| Crystal | Symmetry | System | Theory | Remark | Result |
|---|---|---|---|---|---|
| La2O(CN2)2 | C2/c | (100) surface, ending in N over C, from the bulk band edges | DFT-HSE06 | - | electron affinity 2.71 eV |
| Gd$_3$Nb$_{0.5}$Sb$_{0.5}$O$_7$ | Cmcm, orthorhombic | randomly substituted solid solution | DFT-HSE06 | The cell didn't keep the structure that is given, since the atoms of one kind of site moved 0.18 Å together, so its values are those of a distorted form | calculated band gap 4.62 eV |
| Ca$_4$Pd$_4$Si$_3$(100) surface | C2/c, monoclinic | CaSi-terminated, with Pd beneath | DFT-r2SCAN | - | work function 2.80 eV |
| NNi$_2$Ta$_4$ | Fd-3m, cubic | neutral V$_{N}$, nitrogen chemical potential at its upper limit | DFT-r2SCAN | - | unrelaxed formation energy 4.41 eV; change of net moment 0.0 μB |